We ran mBEEF on CaFeNiSi<sub>2</sub> in I-4m2 and found that its density of states within about 0.4 eV of the Fermi level is 0.439 states/eV per atom. When L11 PdAg in R-3m is calculated with SOGGA, the density of states within about 0.4 eV of the Fermi level is 0.496 states/eV per atom. When Ti<sub>4</sub>Mo<sub>3</sub>Al<sub>9</sub> in P4/mmm is calculated with DFT (PBEsol), the density of states within about 0.4 eV of the Fermi level is 0.651 states/eV per atom. We ran r2SCAN+D3(BJ) on Cd substituting for Ga in Mg2PtGaO6 in R3 (1 in 4) and found that its density of states within about 0.4 eV of the Fermi level is 0.457 states/eV per atom. We ran DFT (r2SCAN) on Nb<sub>3</sub>W<sub>9</sub>S<sub>16</sub>Cl<sub>2</sub>Te<sub>6</sub> in P3 (close pair) and found that its density of states within about 0.4 eV of the Fermi level is 0.266 states/eV per atom. When a neutral S<sub>Ni</sub> center in NiAsS (nickel arsenic sulfide) in P2<sub>1</sub>3 (24-atom cell) is calculated with r2SCAN+rVV10, the density of states within about 0.4 eV of the Fermi level is 0.467 states/eV per atom. When PdAu12Ag3 in P4/mmm is calculated with AM05, the density of states within about 0.4 eV of the Fermi level is 0.306 states/eV per atom. When a neutral Mg<sub>i</sub> center in Mg<sub>5</sub>Y<sub>3</sub> in Cmmm (32-atom cell) is calculated with BEEF-vdW, the density of states within about 0.4 eV of the Fermi level is 0.806 states/eV per atom.